r2SCAN + SOC predicts that electrons in LiLaGe2 (Pnma) (remark: The undoped crystal's own electrons and holes change the coefficient by 10 μV/K or more up to 10²¹ per cm³ at 300 K, up to 10²¹ at 600 K and up to 10²¹ at 900 K, and the second set's often at heavier doping and lower temperature too. Those values, of which some even have their sign reversed, hang on the overlap, and on giving electrons and holes the same relaxation time. r2SCAN can close a real gap. HSE06 gives these bands no gap) has a Seebeck coefficient at room temperature and a carrier concentration of 1e+20 cm⁻³ of 4 uV/K.